First-principles data

| Compound | Space group | Case | Method | Strain energy per atom [meV per atom] | Mean in-plane stress σ∥ (positive = tensile) [GPa] |
|---|---|---|---|---|---|
| AuCuSn2 | Imm2 | -1.5% biaxial strain in the (100) plane | PET-MAD-S 1.6 (machine-learned potential) | 3.701 | -1.895 |